Calculated properties

a shorted capacitor of polar (Pca21) Hf0.5Zr0.5O2 (001) between Si-ended CoSi2(001) electrodes, 12 cation planes thick, ordered alloy, fluorite-type CoSi2 strained to fit the film, abrupt single-domain model, polarization counted from cubic fluorite / LDA on r²SCAN+rVV10 geometries (remark: the same calculation in r2SCAN+rVV10 missed its lab check; the electrode is strained by up to 5.1%; includes any change in the interface's bonding) / ferroelectric modulation of the electron barrier height (polarisation away from minus towards the electrode): -0.04 eV
shorted metal-ferroelectric-metal structure of Pca2_1 Hf0.5Zr0.5O2(001) with W(110) as top and bottom electrodes, 8 cation planes thick, ordered alloy, bcc W strained to fit the film, abrupt single-domain model, polarization counted from cubic fluorite, with Ta in place of the metal of the electrode's first plane at its top interface, at the top electrode / TASK on r²SCAN+rVV10 geometries (remark: the same calculation in r2SCAN+rVV10 missed its lab check; includes any change in the interface's bonding) / ferroelectric modulation of the electron barrier height (polarisation away from minus towards the electrode): -0.04 eV